Calculated properties

* bare NiAl(110), ordered monolayer of the carboxylic acid C7H5F9O2 (R-COOH → RCOO* + ½ H2, R = 1H,1H,2H,2H-perfluorohexyl), 2.89 molecules per nm², 1 per cell: r2SCAN+rVV10 on rev-vdW-DF2 geometries (remark: this kind of calculation missed its lab check; such changes were mostly too negative) work function difference (coated minus uncoated) -0.02 eV